{"compound": "Zn_Al point defect close to the interface of amorphous Al2O3 on amorphous InGa3Zn2O8", "system": "1.5 Å into the amorphous Al2O3 from interface 1, at a site bonded to 4 O", "method": "HSE06", "remark": "one site in one model; the glass itself may hold the carrier; this method missed its lab check; includes rebonding", "vertical level above valence band of amorphous InGa3Zn2O8 (charge 0 to -1) [eV]": 2.62, "relaxation energy after the vertical transition (charge 0 to -1) [eV]": 1.88, "mass-weighted displacement ΔQ between the charge states (0/-1) [amu^½ Å]": 5.0}